{"compound": "monoclinic Mn₃Rb₂O₄", "space_group": "C2/c", "method": "r²SCAN+U", "bulk over shear modulus": 2.06, "longitudinal sound speed [km/s]": 4.36, "transverse sound speed [km/s]": 2.36, "mean sound speed [km/s]": 2.64, "Debye temperature [K]": 308, "minimum lattice thermal conductivity [W/(m K)]": 0.78}
{"compound": "hexagonal Cr₃Ta₄", "space_group": "P6/mmm", "method": "r2SCAN", "magnetic moment [μB/atom]": 0.0}
{"compound": "Y6BiAs2Te3", "space_group": "C2/m", "method": "r²SCAN+rVV10", "states at the Fermi level per eV per atom of its element (Y 4d)": 0.56, "states at the Fermi level per eV per atom of its element (Bi 6s)": 0.005, "states at the Fermi level per eV per atom of its element (Bi 6p)": 0.097, "states at the Fermi level per eV per atom of its element (As 4s)": 0.003, "states at the Fermi level per eV per atom of its element (As 4p)": 0.042, "states at the Fermi level per eV per atom of its element (Te 5s)": 0.003}
{"compound": "orthorhombic InMnLaTe₃", "space_group": "Cmcm", "method": "r²SCAN+rVV10", "volume [Å³/atom]": 34}
{"compound": "cubic ZnAgYLa", "space_group": "F-43m", "method": "r2SCAN", "absorption of a small sphere in water (400 to 700 nm) [μm²/μm³]": 23, "absorption of a small sphere in water (700 to 1350 nm) [μm²/μm³]": 6.9}
{"compound": "triclinic Ni₉ZnO₁₀", "space_group": "P-1", "method": "r²SCAN+U", "effective density of valence states at 300 K [per cm³]": 1.4e+20, "distance to the next valence band of its spin [eV]": 0.10, "distance to the valence top of the other spin [eV]": 0.27}
{"compound": "Ca2NbIr3", "space_group": "P63/mmc", "method": "r2SCAN", "electrons per atom (filled shells, Nb 4d)": 4.3, "band centre from the Fermi level (filled shells, Nb 4d) [eV]": -2.72, "electrons per atom (filled shells, Ir 5d)": 8.2, "band centre from the Fermi level (filled shells, Ir 5d) [eV]": -2.69}
{"compound": "cubic Ca₃NTe", "space_group": "Pm-3m", "method": "r2SCAN", "interband ε2 (3 eV)": 3.3, "interband ε2 (5 eV)": 9.0}
{"compound": "yavapaiite-type BaGeP₂O₈", "method": "r2SCAN", "bulk over shear modulus": 1.51, "longitudinal sound speed [km/s]": 6.02, "transverse sound speed [km/s]": 3.57, "mean sound speed [km/s]": 3.95, "Debye temperature [K]": 500, "minimum lattice thermal conductivity [W/(m K)]": 1.3}
{"compound": "Ba3Zn4", "space_group": "Cmcm", "method": "r2SCAN", "interband ε2 (0.5 eV)": 63, "interband ε2 (0.75 eV)": 52, "interband ε2 (1 eV)": 39, "interband ε2 (1.25 eV)": 29, "interband ε2 (1.5 eV)": 21, "interband ε2 (2 eV)": 13}
{"compound": "monoclinic RuNi₃B₂", "space_group": "C2/m", "method": "r2SCAN", "interband ε2 (0.5 eV)": 103, "interband ε2 (0.75 eV)": 65, "interband ε2 (1 eV)": 54, "interband ε2 (1.25 eV)": 41, "interband ε2 (1.5 eV)": 31, "interband ε2 (2 eV)": 16}
{"compound": "orthorhombic ZnNb₄C₂", "space_group": "Cmcm", "method": "r2SCAN", "nearest neighbours (Nb–C) [Å]": 2.17, "nearest neighbours (Nb–Zn) [Å]": 2.59}
{"compound": "monoclinic PtNiTe₄", "space_group": "P2/m", "method": "r²SCAN+rVV10", "bulk modulus [GPa]": 56}
{"compound": "tetragonal BiPd₂Sc₂", "space_group": "P4/mbm", "method": "r2SCAN", "interband ε2 (3 eV)": 14, "interband ε2 (5 eV)": 10}
{"compound": "orthorhombic In₃Hf₂", "space_group": "Fdd2", "method": "r2SCAN", "mean interband ε2 from 800 to 2500 nm": 32}
{"compound": "tetragonal Ir₂CoFeTa₂Mg₂", "space_group": "P-4m2", "method": "r2SCAN", "colour CIELAB (L*)": 75, "colour CIELAB (a*)": 0.00, "colour CIELAB (b*)": -2, "colour CIELAB (C*)": 2}